Computed values

Q: What does DFT (r2SCAN) give for rhombohedral SrIr12B6 (R-3m)?
A: The interband ε2 (3 eV) is 17 and the interband ε2 (5 eV) is 9.1.

Task: estimate the DFT (r2SCAN) result for Rh4PtB2 (Ima2).
Answer: interband ε2 (3 eV) 13 and interband ε2 (5 eV) 7.9